Relaxed structures from a DFT study of these cases, among others:
- the reaction O(surface) + 2 HCl(g) → 2 Cl(surface) + H2O(g) on initially bare anatase TiO2(101), after replacing 0.9 O per nm² by 2 Cl each
- the reaction O(surface) + Cl2(g) → 2 Cl(surface) + 1/2 O2(g) on initially bare anatase TiO2(101), after replacing 0.9 O per nm² by 2 Cl each
- the reaction O(surface) + 2 HCl(g) → 2 Cl(surface) + H2O(g) on initially bare anatase TiO2(101), after replacing 1.7 O per nm² by 2 Cl each
- the reaction O(surface) + Cl2(g) → 2 Cl(surface) + 1/2 O2(g) on initially bare anatase TiO2(101), after replacing 1.7 O per nm² by 2 Cl each
- the reaction O(surface) + 2 HCl(g) → 2 Cl(surface) + H2O(g) on initially bare anatase TiO2(101), after replacing 2.6 O per nm² by 2 Cl each
- the reaction O(surface) + Cl2(g) → 2 Cl(surface) + 1/2 O2(g) on initially bare anatase TiO2(101), after replacing 2.6 O per nm² by 2 Cl each
- the removal of one surface atom as TiCl4(g) on initially bare anatase TiO2(101), after replacing 2.6 O per nm² by 2 Cl each
- the reaction O(surface) + 2 HCl(g) → 2 Cl(surface) + H2O(g) on initially bare anatase TiO2(101), after replacing 3.4 O per nm² by 2 Cl each

They can include metastable forms and reference structures, such as a clean host or a free molecule. Learned potentials proposed many of the starting structures, and made any amorphous part.

The surface at one coverage (Cl2O95Ti48), relaxed in r2SCAN+rVV10 with the first 36 atoms held:
145
Lattice="11.3252 0 0 0 10.2475 0 0 0 32" pbc="T T F"
O 3.773 1.525 2
O 7.548 1.525 2
O 11.323 1.525 2
O 1.885 6.649 2
O 5.661 6.649 2
O 9.436 6.649 2
O 1.886 3.627 2.66
O 5.661 3.627 2.66
O 9.436 3.627 2.66
O 3.773 8.751 2.66
O 7.548 8.751 2.66
O 11.323 8.751 2.66
Ti 3.774 3.12 2.878
Ti 7.549 3.12 2.878
Ti 11.324 3.12 2.878
Ti 1.886 8.243 2.878
Ti 5.661 8.243 2.878
Ti 9.436 8.243 2.878
Ti 3.773 0.345 3.408
Ti 7.548 0.345 3.408
Ti 11.323 0.345 3.408
O 3.773 5.083 3.402
O 7.548 5.083 3.402
O 11.323 5.083 3.402
Ti 1.885 5.469 3.408
Ti 5.66 5.469 3.408
Ti 9.435 5.469 3.408
O 1.886 10.207 3.402
O 5.661 10.207 3.402
O 9.436 10.207 3.402
O 3.773 2.171 4.378
O 7.549 2.171 4.378
O 11.324 2.171 4.378
O 1.886 7.295 4.378
O 5.661 7.295 4.378
O 9.436 7.295 4.378
O 1.886 5.045 5.449
O 5.662 5.043 5.449
O 9.435 5.043 5.447
O 0 10.165 5.45
O 3.772 10.163 5.465
O 7.549 10.165 5.452
Ti 3.769 1.631 6.314
Ti 0.002 1.669 6.322
Ti 7.552 1.669 6.322
Ti 1.886 6.792 6.321
Ti 5.659 6.805 6.301
Ti 9.438 6.792 6.321
O 1.888 2.063 6.385
O 5.66 2.067 6.378
O 9.436 2.066 6.381
O 3.776 7.189 6.391
O 7.546 7.191 6.384
O 11.324 7.193 6.382
O 0 3.564 6.927
O 3.774 3.568 6.923
O 7.547 3.563 6.927
O 1.886 8.687 6.937
O 5.662 8.686 6.931
O 9.435 8.688 6.934
Ti 1.895 3.944 6.989
Ti 5.649 3.928 6.977
Ti 9.437 3.947 6.986
Ti 0 9.074 6.992
Ti 7.549 9.073 6.993
Ti 3.771 9.054 7.063
O 7.542 0.61 7.849
O 11.322 0.608 7.844
O 1.891 5.733 7.845
O 5.653 5.733 7.84
O 9.438 5.729 7.841
O 3.784 0.613 7.859
O 1.893 3.532 8.95
O 5.66 3.528 8.963
O 9.43 3.529 8.953
O 0.004 8.656 8.957
O 3.777 8.651 8.99
O 7.54 8.657 8.957
Ti 5.652 5.369 9.73
Ti 3.763 0.135 9.81
Ti 0.004 0.192 9.813
Ti 7.559 0.193 9.813
Ti 1.885 5.319 9.805
Ti 9.438 5.314 9.806
O 1.89 0.573 9.867
O 5.66 0.58 9.898
O 9.435 0.576 9.868
O 3.776 5.697 9.895
O 7.545 5.705 9.858
O 11.324 5.697 9.869
O -0.001 2.072 10.409
O 3.778 2.075 10.438
O 7.544 2.067 10.444
O 1.883 7.188 10.442
O 5.664 7.192 10.447
O 9.438 7.197 10.399
Ti 5.645 2.444 10.468
Ti 1.899 2.468 10.475
Ti 9.44 2.474 10.48
Ti 0.001 7.597 10.485
Ti 7.557 7.594 10.482
Ti 3.766 7.543 10.677
O 1.887 4.222 11.34
O 9.426 4.227 11.344
O 5.664 4.261 11.338
O 7.558 9.348 11.348
O 0.002 9.351 11.348
O 3.763 9.365 11.375
O 1.876 1.98 12.412
O 9.449 1.978 12.425
O 7.611 7.104 12.424
O 11.289 7.109 12.425
O 5.651 2.053 12.506
O 3.755 7.122 12.513
Ti 5.623 3.997 13.178
Ti 1.88 3.833 13.366
Ti 9.425 3.804 13.392
O 3.782 4.209 13.401
O 7.544 4.201 13.386
O 11.312 4.192 13.376
Ti 0.01 8.927 13.398
Ti 3.73 8.867 13.381
Ti 7.592 8.929 13.379
O 1.878 9.316 13.405
O 5.663 9.336 13.358
O 9.444 9.315 13.392
Ti 5.637 0.912 13.867
Ti 9.444 1.036 13.927
Ti 1.889 1.054 13.923
Ti 7.581 6.167 13.935
Ti 11.315 6.155 13.926
O 5.684 5.707 14.047
O 3.775 0.546 14.113
O 7.55 0.516 14.112
O 11.324 0.528 14.141
O 1.853 5.668 14.095
O 9.437 5.634 14.174
Ti 3.748 6.103 14.378
O 9.42 2.627 14.802
O 1.883 2.65 14.779
O 7.55 7.768 14.798
O 11.323 7.754 14.802
O 3.774 7.847 14.875
Cl 5.705 2.661 15.408
Cl 3.77 5.286 16.456

The surface at one coverage (Cl4O94Ti48), relaxed in r2SCAN+rVV10 with the first 36 atoms held:
146
Lattice="11.3252 0 0 0 10.2475 0 0 0 32" pbc="T T F"
O 3.773 1.525 2
O 7.548 1.525 2
O 11.323 1.525 2
O 1.885 6.649 2
O 5.661 6.649 2
O 9.436 6.649 2
O 1.886 3.627 2.66
O 5.661 3.627 2.66
O 9.436 3.627 2.66
O 3.773 8.751 2.66
O 7.548 8.751 2.66
O 11.323 8.751 2.66
Ti 3.774 3.12 2.878
Ti 7.549 3.12 2.878
Ti 11.324 3.12 2.878
Ti 1.886 8.243 2.878
Ti 5.661 8.243 2.878
Ti 9.436 8.243 2.878
Ti 3.773 0.345 3.408
Ti 7.548 0.345 3.408
Ti 11.323 0.345 3.408
O 3.773 5.083 3.402
O 7.548 5.083 3.402
O 11.323 5.083 3.402
Ti 1.885 5.469 3.408
Ti 5.66 5.469 3.408
Ti 9.435 5.469 3.408
O 1.886 10.207 3.402
O 5.661 10.207 3.402
O 9.436 10.207 3.402
O 3.773 2.171 4.378
O 7.549 2.171 4.378
O 11.324 2.171 4.378
O 1.886 7.295 4.378
O 5.661 7.295 4.378
O 9.436 7.295 4.378
O 9.438 5.042 5.45
O 3.776 10.166 5.449
O 1.884 5.04 5.463
O 5.661 5.045 5.451
O 7.546 10.164 5.463
O 11.324 10.169 5.451
Ti 7.546 1.633 6.312
Ti 0.002 1.669 6.32
Ti 3.774 1.682 6.301
Ti 1.883 6.757 6.312
Ti 5.665 6.793 6.32
Ti 9.436 6.806 6.301
O 1.888 2.066 6.389
O 5.661 2.065 6.385
O 9.435 2.07 6.377
O 3.772 7.193 6.377
O 7.55 7.189 6.389
O 11.323 7.189 6.385
O 3.775 3.562 6.93
O 7.548 3.568 6.929
O 11.322 3.563 6.937
O 1.886 8.692 6.929
O 5.66 8.687 6.937
O 9.438 8.686 6.929
Ti 5.671 3.945 6.994
Ti 9.426 3.93 6.982
Ti 0.008 9.069 6.994
Ti 3.764 9.054 6.982
Ti 1.885 3.929 7.062
Ti 7.548 9.053 7.062
O 3.764 0.614 7.839
O 11.321 0.616 7.848
O 5.659 5.74 7.848
O 9.426 5.738 7.839
O 7.559 0.615 7.854
O 1.896 5.739 7.854
O 1.886 3.536 8.989
O 5.66 3.544 8.952
O 9.44 3.54 8.966
O 3.777 8.664 8.966
O 7.548 8.66 8.988
O 11.322 8.667 8.952
Ti 3.771 0.261 9.732
Ti 9.434 5.385 9.732
Ti 7.54 0.148 9.803
Ti 0.009 0.211 9.803
Ti 1.877 5.272 9.803
Ti 5.671 5.335 9.803
O 1.887 0.59 9.891
O 5.661 0.594 9.852
O 9.434 0.593 9.893
O 3.772 5.717 9.893
O 7.55 5.713 9.891
O 11.323 5.718 9.852
O 3.777 2.081 10.44
O 7.554 2.09 10.419
O 1.892 7.214 10.419
O 9.44 7.205 10.44
O 11.315 2.073 10.464
Ti 5.681 2.48 10.479
Ti 9.421 2.458 10.473
O 5.652 7.197 10.464
Ti 0.018 7.604 10.479
Ti 3.758 7.582 10.473
Ti 1.88 2.435 10.68
Ti 7.543 7.559 10.68
O 5.67 4.24 11.337
O 9.445 4.283 11.337
O 0.008 9.363 11.337
O 3.782 9.406 11.337
O 1.863 4.261 11.369
O 7.526 9.384 11.369
O 5.716 2.009 12.416
O 0.053 7.133 12.416
O 1.876 2.02 12.512
O 9.396 2.085 12.503
O 7.539 7.144 12.512
O 3.733 7.208 12.503
Ti 9.421 4.021 13.181
Ti 3.758 9.144 13.181
O 3.766 4.24 13.34
O 9.428 9.364 13.34
Ti 1.839 3.768 13.381
Ti 5.708 3.857 13.352
O 7.564 4.238 13.398
O 11.308 4.222 13.399
Ti 7.502 8.892 13.381
Ti 0.045 8.981 13.352
O 5.646 9.345 13.399
O 1.902 9.362 13.398
Ti 9.413 0.938 13.863
Ti 5.699 1.093 13.938
Ti 3.75 6.062 13.863
Ti 0.037 6.217 13.938
O 3.797 0.613 14.05
O 9.46 5.736 14.049
O 7.55 0.555 14.14
O 11.294 0.567 14.063
O 1.887 5.679 14.14
O 5.632 5.691 14.063
Ti 1.871 1.008 14.379
Ti 7.533 6.131 14.379
O 5.662 2.695 14.778
O 0 7.819 14.778
O 1.877 2.75 14.874
O 7.54 7.874 14.874
Cl 9.471 2.692 15.402
Cl 3.808 7.816 15.402
Cl 1.857 0.186 16.448
Cl 7.519 5.31 16.448

The surface at one coverage (Cl6O93Ti48), relaxed in r2SCAN+rVV10 with the first 36 atoms held:
147
Lattice="11.3252 0 0 0 10.2475 0 0 0 32" pbc="T T F"
O 3.773 1.525 2
O 7.548 1.525 2
O 11.323 1.525 2
O 1.885 6.649 2
O 5.661 6.649 2
O 9.436 6.649 2
O 1.886 3.627 2.66
O 5.661 3.627 2.66
O 9.436 3.627 2.66
O 3.773 8.751 2.66
O 7.548 8.751 2.66
O 11.323 8.751 2.66
Ti 3.774 3.12 2.878
Ti 7.549 3.12 2.878
Ti 11.324 3.12 2.878
Ti 1.886 8.243 2.878
Ti 5.661 8.243 2.878
Ti 9.436 8.243 2.878
Ti 3.773 0.345 3.408
Ti 7.548 0.345 3.408
Ti 11.323 0.345 3.408
O 3.773 5.083 3.402
O 7.548 5.083 3.402
O 11.323 5.083 3.402
Ti 1.885 5.469 3.408
Ti 5.66 5.469 3.408
Ti 9.435 5.469 3.408
O 1.886 10.207 3.402
O 5.661 10.207 3.402
O 9.436 10.207 3.402
O 3.773 2.171 4.378
O 7.549 2.171 4.378
O 11.324 2.171 4.378
O 1.886 7.295 4.378
O 5.661 7.295 4.378
O 9.436 7.295 4.378
O 1.886 5.046 5.448
O 5.661 5.046 5.448
O 9.436 5.046 5.448
O 3.773 10.165 5.467
O 7.549 10.165 5.467
O 11.324 10.165 5.467
Ti 3.774 1.638 6.313
Ti 7.549 1.638 6.313
Ti 11.324 1.638 6.313
Ti 1.887 6.808 6.298
Ti 5.662 6.809 6.298
Ti 9.437 6.808 6.298
O 1.886 2.066 6.379
O 5.661 2.066 6.379
O 9.436 2.066 6.379
O 3.774 7.193 6.389
O 7.549 7.193 6.389
O 11.324 7.193 6.389
O 3.774 3.567 6.926
O 7.549 3.567 6.926
O 11.324 3.567 6.926
O 1.886 8.686 6.943
O 5.661 8.686 6.943
O 9.436 8.686 6.943
Ti 1.884 3.926 6.979
Ti 5.659 3.926 6.979
Ti 9.434 3.926 6.979
Ti 3.774 9.059 7.069
Ti 7.549 9.059 7.069
Ti 11.324 9.059 7.069
O 1.886 5.741 7.835
O 5.661 5.741 7.835
O 9.436 5.741 7.835
O 3.774 0.625 7.86
O 7.549 0.625 7.86
O 11.324 0.625 7.86
O 1.886 3.547 8.964
O 5.661 3.547 8.964
O 9.436 3.547 8.964
O 3.774 8.675 8.989
O 7.549 8.675 8.989
O 11.324 8.675 8.989
Ti 1.889 5.399 9.722
Ti 5.664 5.399 9.721
Ti 9.439 5.399 9.721
Ti 3.774 0.166 9.809
Ti 7.549 0.166 9.809
Ti 11.324 0.166 9.809
O 1.886 0.61 9.89
O 5.661 0.61 9.89
O 9.436 0.61 9.89
O -0.001 5.725 9.875
O 3.774 5.725 9.875
O 7.549 5.725 9.874
O 1.887 7.213 10.442
O 5.662 7.213 10.442
O 9.437 7.213 10.442
O 3.774 2.096 10.46
O 7.549 2.096 10.46
O 11.324 2.096 10.46
Ti 1.885 2.469 10.473
Ti 5.66 2.469 10.473
Ti 9.435 2.469 10.473
Ti -0.001 7.57 10.675
Ti 3.774 7.57 10.675
Ti 7.549 7.57 10.675
O 1.887 4.301 11.334
O 5.662 4.301 11.334
O 9.437 4.301 11.334
O -0.001 9.394 11.365
O 3.774 9.394 11.365
O 7.549 9.394 11.365
O 1.886 2.103 12.498
O 5.661 2.103 12.498
O 9.436 2.103 12.498
O -0.001 7.156 12.503
O 3.774 7.156 12.503
O 7.549 7.156 12.503
Ti 1.888 4.056 13.171
Ti 5.663 4.055 13.171
Ti 9.438 4.056 13.171
O -0.001 4.238 13.415
O 3.774 4.238 13.415
O 7.549 4.238 13.415
Ti -0.001 8.879 13.374
Ti 3.774 8.879 13.374
Ti 7.549 8.879 13.374
O 1.886 9.353 13.371
O 5.661 9.353 13.371
O 9.436 9.353 13.371
Ti 1.886 0.96 13.852
Ti 5.661 0.96 13.852
Ti 9.436 0.96 13.852
O 1.887 5.758 14.034
O 5.662 5.758 14.034
O 9.437 5.758 14.034
O -0.001 0.569 14.052
O 3.774 0.569 14.052
O 7.549 0.569 14.052
Ti -0.001 6.133 14.41
Ti 3.774 6.133 14.41
Ti 7.549 6.133 14.41
O 3.774 7.89 14.877
O 7.549 7.89 14.877
O 11.324 7.89 14.877
Cl 1.887 2.663 15.401
Cl 5.662 2.663 15.401
Cl 9.437 2.663 15.401
Cl -0.001 5.351 16.477
Cl 3.774 5.351 16.477
Cl 7.549 5.351 16.478

The surface at one coverage (Cl8O92Ti48), relaxed in r2SCAN+rVV10 with the first 36 atoms held:
148
Lattice="11.3252 0 0 0 10.2475 0 0 0 32" pbc="T T F"
O 3.773 1.525 2
O 7.548 1.525 2
O 11.323 1.525 2
O 1.885 6.649 2
O 5.661 6.649 2
O 9.436 6.649 2
O 1.886 3.627 2.66
O 5.661 3.627 2.66
O 9.436 3.627 2.66
O 3.773 8.751 2.66
O 7.548 8.751 2.66
O 11.323 8.751 2.66
Ti 3.774 3.12 2.878
Ti 7.549 3.12 2.878
Ti 11.324 3.12 2.878
Ti 1.886 8.243 2.878
Ti 5.661 8.243 2.878
Ti 9.436 8.243 2.878
Ti 3.773 0.345 3.408
Ti 7.548 0.345 3.408
Ti 11.323 0.345 3.408
O 3.773 5.083 3.402
O 7.548 5.083 3.402
O 11.323 5.083 3.402
Ti 1.885 5.469 3.408
Ti 5.66 5.469 3.408
Ti 9.435 5.469 3.408
O 1.886 10.207 3.402
O 5.661 10.207 3.402
O 9.436 10.207 3.402
O 3.773 2.171 4.378
O 7.549 2.171 4.378
O 11.324 2.171 4.378
O 1.886 7.295 4.378
O 5.661 7.295 4.378
O 9.436 7.295 4.378
O 1.889 5.045 5.452
O 5.66 5.04 5.465
O 9.434 5.045 5.464
O 3.771 10.169 5.464
O 7.551 10.169 5.452
O 11.322 10.164 5.465
Ti 3.774 1.639 6.307
Ti 7.551 1.69 6.298
Ti 11.322 1.651 6.297
Ti 1.888 6.813 6.298
Ti 5.66 6.776 6.297
Ti 9.436 6.763 6.307
O 1.885 2.071 6.379
O 5.66 2.072 6.383
O 9.438 2.065 6.394
O 3.776 7.188 6.394
O 7.548 7.195 6.379
O 11.323 7.196 6.383
O 0.001 3.565 6.933
O 3.772 3.57 6.941
O 7.548 3.561 6.939
O 1.885 8.685 6.939
O 5.663 8.688 6.933
O 9.435 8.693 6.941
Ti 1.886 3.933 6.989
Ti 5.649 3.919 7.049
Ti 11.312 9.042 7.05
Ti 7.549 9.057 6.989
Ti 9.445 3.927 7.067
Ti 3.783 9.051 7.067
O 0.009 0.62 7.849
O 7.533 0.63 7.838
O 5.671 5.743 7.849
O 1.87 5.754 7.838
O 3.783 0.632 7.855
O 9.445 5.756 7.855
O 1.89 3.569 8.967
O 5.659 3.55 9.01
O 9.432 3.562 8.978
O 3.769 8.686 8.978
O 7.553 8.693 8.967
O 11.321 8.674 9.01
Ti 11.314 0.225 9.743
Ti 7.554 0.306 9.727
Ti 5.652 5.349 9.743
Ti 1.892 5.43 9.727
Ti 3.78 0.193 9.788
Ti 9.443 5.317 9.788
O 1.887 0.627 9.881
O 5.661 0.632 9.907
O 9.438 0.63 9.859
O 3.775 5.754 9.859
O 7.55 5.751 9.881
O 11.324 5.756 9.908
O 0.011 2.109 10.44
O 5.674 7.232 10.44
O 3.771 2.105 10.482
O 7.54 2.105 10.482
Ti 1.887 2.488 10.476
O 1.877 7.229 10.482
O 9.434 7.229 10.482
Ti 7.549 7.612 10.476
Ti 5.638 2.457 10.659
Ti 9.456 2.462 10.667
Ti 3.793 7.586 10.667
Ti 11.301 7.58 10.66
O 1.907 4.334 11.322
O 9.457 4.292 11.341
O 3.794 9.416 11.341
O 7.569 9.458 11.322
O 5.634 4.32 11.354
O 11.297 9.443 11.355
O 9.462 2.078 12.49
O 1.877 2.168 12.486
O 3.8 7.201 12.49
O 7.539 7.292 12.486
O 5.625 2.156 12.619
O 11.287 7.28 12.618
Ti 5.61 3.957 13.213
Ti 1.936 4.097 13.159
Ti 11.272 9.081 13.213
Ti 7.598 9.22 13.159
Ti 9.429 3.849 13.323
O 7.539 4.33 13.283
Ti 3.766 8.972 13.324
O 1.877 9.454 13.283
O 0.012 4.302 13.392
O 3.774 4.29 13.41
O 5.675 9.426 13.392
O 9.436 9.414 13.41
Ti 1.873 1.028 13.849
Ti 7.535 6.152 13.849
O 3.746 0.64 14.027
O 0.012 0.682 14.038
O 7.551 0.68 13.99
O 1.889 5.804 13.99
O 5.674 5.806 14.038
O 9.408 5.764 14.027
Ti 5.617 0.878 14.299
Ti 11.279 6.001 14.299
Ti 9.453 1.105 14.378
Ti 3.79 6.228 14.378
O 9.392 2.856 14.828
O 3.729 7.98 14.828
Cl 1.93 2.749 15.387
Cl 5.813 3.022 15.412
Cl 7.593 7.873 15.387
Cl 0.15 8.146 15.412
Cl 5.588 0.072 16.367
Cl 11.25 5.196 16.367
Cl 9.395 0.362 16.463
Cl 3.732 5.485 16.463

The surface at one coverage (Cl12O90Ti48), relaxed in r2SCAN+rVV10 with the first 36 atoms held:
150
Lattice="11.3252 0 0 0 10.2475 0 0 0 32" pbc="T T F"
O 3.773 1.525 2
O 7.548 1.525 2
O 11.323 1.525 2
O 1.885 6.649 2
O 5.661 6.649 2
O 9.436 6.649 2
O 1.886 3.627 2.66
O 5.661 3.627 2.66
O 9.436 3.627 2.66
O 3.773 8.751 2.66
O 7.548 8.751 2.66
O 11.323 8.751 2.66
Ti 3.774 3.12 2.878
Ti 7.549 3.12 2.878
Ti 11.324 3.12 2.878
Ti 1.886 8.243 2.878
Ti 5.661 8.243 2.878
Ti 9.436 8.243 2.878
Ti 3.773 0.345 3.408
Ti 7.548 0.345 3.408
Ti 11.323 0.345 3.408
O 3.773 5.083 3.402
O 7.548 5.083 3.402
O 11.323 5.083 3.402
Ti 1.885 5.469 3.408
Ti 5.66 5.469 3.408
Ti 9.435 5.469 3.408
O 1.886 10.207 3.402
O 5.661 10.207 3.402
O 9.436 10.207 3.402
O 3.773 2.171 4.378
O 7.549 2.171 4.378
O 11.324 2.171 4.378
O 1.886 7.295 4.378
O 5.661 7.295 4.378
O 9.436 7.295 4.378
O 1.886 5.044 5.466
O 5.661 5.044 5.466
O 9.436 5.044 5.466
O 3.774 10.168 5.466
O 7.548 10.168 5.466
O 11.324 10.168 5.466
Ti 3.773 1.657 6.29
Ti 7.549 1.657 6.29
Ti 11.324 1.657 6.29
Ti 1.886 6.781 6.29
Ti 5.661 6.78 6.29
Ti 9.436 6.781 6.29
O 1.886 2.071 6.387
O 5.661 2.071 6.387
O 9.436 2.071 6.387
O 3.774 7.195 6.387
O 7.548 7.195 6.387
O 11.324 7.195 6.387
O 3.773 3.565 6.945
O 7.549 3.565 6.945
O 11.324 3.565 6.946
O 1.886 8.688 6.946
O 5.661 8.689 6.944
O 9.436 8.689 6.946
Ti 1.886 3.917 7.058
Ti 5.661 3.916 7.06
Ti 9.436 3.917 7.059
Ti 3.774 9.04 7.06
Ti 7.548 9.04 7.059
Ti 11.323 9.04 7.059
O 3.773 0.637 7.847
O 7.549 0.637 7.847
O 11.324 0.637 7.847
O 1.886 5.761 7.847
O 5.661 5.761 7.847
O 9.436 5.761 7.847
O 1.885 3.58 9.005
O 5.661 3.58 9.004
O 9.436 3.58 9.004
O 3.773 8.704 9.004
O 7.55 8.704 9.004
O 11.323 8.704 9.004
Ti 3.774 0.281 9.731
Ti 7.549 0.281 9.731
Ti 11.324 0.281 9.731
Ti 1.886 5.404 9.731
Ti 5.661 5.405 9.731
Ti 9.436 5.404 9.731
O 1.886 0.675 9.885
O 5.661 0.675 9.885
O 9.436 0.675 9.885
O 3.773 5.798 9.885
O 7.549 5.799 9.885
O 11.324 5.799 9.885
O 3.774 2.13 10.508
O 7.549 2.13 10.507
O 11.324 2.13 10.507
O 1.886 7.254 10.507
O 5.661 7.253 10.508
O 9.436 7.254 10.507
Ti 1.886 2.491 10.655
Ti 5.661 2.491 10.657
Ti 9.436 2.491 10.656
Ti 3.773 7.615 10.656
Ti 7.549 7.615 10.656
Ti 11.324 7.615 10.656
O 1.886 4.366 11.322
O 5.661 4.366 11.322
O 9.436 4.366 11.322
O 3.773 9.49 11.322
O 7.549 9.49 11.322
O 11.324 9.49 11.322
O 1.886 2.24 12.592
O 5.661 2.24 12.591
O 9.436 2.24 12.592
O 3.774 7.364 12.591
O 7.548 7.364 12.592
O 11.324 7.364 12.591
Ti 1.886 4.062 13.172
Ti 5.661 4.064 13.173
Ti 9.436 4.063 13.173
Ti 3.773 9.187 13.172
Ti 7.548 9.187 13.172
Ti 11.324 9.187 13.172
O 3.773 4.413 13.336
O 7.549 4.413 13.336
O 11.324 4.413 13.336
O 1.886 9.537 13.336
O 5.661 9.537 13.336
O 9.436 9.537 13.336
O 3.773 0.768 13.963
O 7.549 0.768 13.963
O 11.324 0.768 13.963
O 1.886 5.892 13.963
O 5.661 5.892 13.963
O 9.436 5.892 13.963
Ti 1.886 1.01 14.263
Ti 5.661 1.01 14.263
Ti 9.436 1.01 14.263
Ti 3.773 6.134 14.263
Ti 7.549 6.134 14.263
Ti 11.324 6.134 14.263
Cl 1.886 3.116 15.348
Cl 5.661 3.116 15.348
Cl 9.436 3.117 15.348
Cl 3.774 8.24 15.348
Cl 7.549 8.24 15.348
Cl 11.324 8.24 15.348
Cl 1.886 0.306 16.376
Cl 5.661 0.306 16.376
Cl 9.436 0.306 16.376
Cl 3.773 5.43 16.376
Cl 7.549 5.43 16.376
Cl 11.324 5.43 16.376

The surface at one coverage (Cl18O87Ti48), relaxed in r2SCAN+rVV10 with the first 36 atoms held:
153
Lattice="11.3252 0 0 0 10.2475 0 0 0 32" pbc="T T F"
O 3.773 1.525 2
O 7.548 1.525 2
O 11.323 1.525 2
O 1.885 6.649 2
O 5.661 6.649 2
O 9.436 6.649 2
O 1.886 3.627 2.66
O 5.661 3.627 2.66
O 9.436 3.627 2.66
O 3.773 8.751 2.66
O 7.548 8.751 2.66
O 11.323 8.751 2.66
Ti 3.774 3.12 2.878
Ti 7.549 3.12 2.878
Ti 11.324 3.12 2.878
Ti 1.886 8.243 2.878
Ti 5.661 8.243 2.878
Ti 9.436 8.243 2.878
Ti 3.773 0.345 3.408
Ti 7.548 0.345 3.408
Ti 11.323 0.345 3.408
O 3.773 5.083 3.402
O 7.548 5.083 3.402
O 11.323 5.083 3.402
Ti 1.885 5.469 3.408
Ti 5.66 5.469 3.408
Ti 9.435 5.469 3.408
O 1.886 10.207 3.402
O 5.661 10.207 3.402
O 9.436 10.207 3.402
O 3.773 2.171 4.378
O 7.549 2.171 4.378
O 11.324 2.171 4.378
O 1.886 7.295 4.378
O 5.661 7.295 4.378
O 9.436 7.295 4.378
O 1.886 5.053 5.452
O 5.661 5.053 5.452
O 9.436 5.053 5.452
O 3.773 10.156 5.48
O 7.549 10.156 5.48
O 11.324 10.156 5.481
Ti -0.001 1.67 6.287
Ti 3.774 1.671 6.287
Ti 7.549 1.671 6.287
Ti 1.886 6.79 6.307
Ti 5.661 6.79 6.307
Ti 9.436 6.79 6.307
O 1.886 2.067 6.381
O 5.661 2.067 6.381
O 9.436 2.067 6.381
O 3.773 7.22 6.39
O 7.549 7.22 6.39
O 11.324 7.22 6.39
O 3.774 3.568 6.918
O 7.549 3.568 6.918
O 11.324 3.568 6.918
Ti 1.885 3.939 7.031
Ti 5.661 3.939 7.031
Ti 9.436 3.939 7.031
O 1.886 8.691 7.003
O 5.661 8.691 7.003
O 9.436 8.691 7.003
Ti 3.773 9.055 7.071
Ti 7.548 9.055 7.071
Ti 11.323 9.054 7.073
O 3.774 0.643 7.848
O 7.549 0.643 7.848
O 11.324 0.643 7.849
O 1.886 5.756 7.827
O 5.661 5.756 7.827
O 9.436 5.756 7.827
O 1.886 3.576 8.966
O 5.661 3.576 8.966
O 9.436 3.576 8.966
O 3.774 8.731 9.091
O 7.549 8.731 9.091
O 11.324 8.731 9.091
Ti -0.001 0.286 9.711
Ti 3.774 0.286 9.711
Ti 7.549 0.286 9.711
Ti 1.886 5.315 9.755
Ti 5.661 5.315 9.755
Ti 9.436 5.315 9.755
O 3.773 5.731 9.799
O 7.549 5.731 9.799
O 11.324 5.731 9.799
O 1.886 0.629 9.863
O 5.661 0.629 9.863
O 9.436 0.629 9.863
O 11.324 2.15 10.395
O 3.774 2.15 10.395
O 7.549 2.15 10.395
O 1.886 7.211 10.436
O 5.661 7.211 10.436
O 9.436 7.211 10.436
Ti 1.886 2.461 10.613
Ti 5.661 2.461 10.613
Ti 9.436 2.461 10.613
Ti 3.772 7.477 10.634
Ti 7.547 7.477 10.634
Ti 11.322 7.476 10.635
O 1.886 4.335 11.365
O 5.661 4.336 11.365
O 9.436 4.335 11.365
Cl 3.774 9.566 11.897
Cl 7.549 9.566 11.897
Cl 11.324 9.566 11.897
O 3.774 6.741 12.381
O 7.549 6.741 12.381
O 11.324 6.741 12.381
O 1.886 2.101 12.452
O 5.661 2.101 12.452
O 9.436 2.101 12.452
Ti 1.886 3.69 13.204
Ti 5.661 3.69 13.205
Ti 9.436 3.69 13.205
O 3.774 4.172 13.402
O 7.549 4.172 13.402
O 11.324 4.173 13.402
Ti 3.774 6.062 13.975
Ti 7.549 6.062 13.975
Ti 11.324 6.061 13.976
O 1.886 5.641 14.366
O 5.661 5.641 14.366
O 9.436 5.641 14.366
Cl -0.001 8.204 14.962
Cl 3.774 8.204 14.962
Cl 7.549 8.204 14.962
Cl 1.886 2.846 15.455
Cl 5.661 2.847 15.455
Cl 9.436 2.847 15.455
O 3.774 5.492 16.206
O 7.549 5.492 16.206
O 11.324 5.492 16.205
Ti 1.886 5.114 16.44
Ti 5.661 5.114 16.44
Ti 9.436 5.114 16.44
O 1.886 6.927 17.098
O 5.661 6.927 17.098
O 9.436 6.927 17.098
Ti 3.774 7.406 17.386
Ti 7.549 7.406 17.386
Ti 11.324 7.406 17.386
Cl 3.773 9.551 17.825
Cl 7.548 9.551 17.825
Cl 11.323 9.552 17.825
Cl 1.886 4.055 18.358
Cl 5.661 4.055 18.358
Cl 9.436 4.055 18.358
Cl 3.774 6.692 19.457
Cl 7.549 6.693 19.457
Cl 11.324 6.693 19.456
